First-principles data

B-doped In2O3 (Ia-3, 9.5×10²⁰ cm⁻³, 3.12% of In sites substituted), neutral charge state, periodic dopant images, 6 O nearest neighbours, cell held at the pristine r2SCAN lattice, site symmetry 1 by r2SCAN (remark: not checked against measurements; another form is close in energy, and other methods may prefer it) => average B nearest-neighbor distance 2.298 Å, smallest interatomic separation between B and its nearest neighbors (NN) 1.396 Å, longest bond length around B 3.389 Å, displacement of the B atom from its ideal lattice site 1.06 Å, mean radius R_1 of the replaced atom's first coordination shell in the dopant-free host 2.189 Å, average linear lattice strain if the cell were allowed to relax -0.155 %